According to DD-PBE0 on HSE06 geometries, a beryllium dopant on a carbon site in 4H-SiC (4H, quasi-cubic C site, q = +3, S = 1/2, approx. C1 symmetry) has a total spin population on the Be atoms of 0.10 electrons, a total spin population on the C atoms of 0.28 electrons and a total spin population on the Si atoms of 0.62 electrons.
According to r2SCAN meta-GGA, a carbon dopant on an oxygen site in B4 ZnO (total magnetic moment 0 μB for q = +6 and 1 μB for q = +5, metastable configuration at q = +6) (remark: one charge is never the lowest (negative U); an unsure charge correction; one vibration describes it poorly; one charge would lose its carrier to a band; such values missed their lab check) has a S (q = +6, from the q = +5 geometry) of 75, an effective harmonic phonon energy of the q = +6 potential energy curve in the +6/+5 configuration coordinate diagram of 16 meV and an effective harmonic phonon energy of the q = +5 potential energy curve in the +6/+5 configuration coordinate diagram of 14 meV.
According to r²SCAN-D4//rev-vdW-DF2, gaseous Mo2Cl10 in the saturated vapor over solid Mo2Cl10 (molecular crystal, space group P21/c, 4 formula units per primitive cell) (remark: the same calculation in rev-vdW-DF2 missed its lab check on differences between like compounds; melting and decomposition are ignored; the crystal's vibrations may need more k-points; the crystal's electronic state is unsure) has a vapor mole fraction yi at P_sat = 1 Torr of 0.00012.
According to r²SCAN+rVV10, a shorted capacitor of polar (Pca21) Hf0.5Zr0.5O2 (111) between Rh(111) electrodes (6 cation planes thick, ordered alloy, fcc Rh strained to fit the film, abrupt single-domain model, polarization counted from cubic fluorite, with 1/2 O added and 1/2 H added for each outermost cation at its top interface, polarized toward the top interface, planes counted from the interface that the polarization points away from) (remark: not checked against measurements) has a mean net Bader charge on the cations of cation layer 1 of 2.59 e, a mean net Bader charge on the cations of cation layer 2 of 2.67 e, a mean net Bader charge on the cations of cation layer 3 of 2.67 e, a mean net Bader charge on the cations of cation layer 4 of 2.67 e, a mean net Bader charge on the cations of cation layer 5 of 2.67 e and a mean net Bader charge on the cations of cation layer 6 of 2.63 e.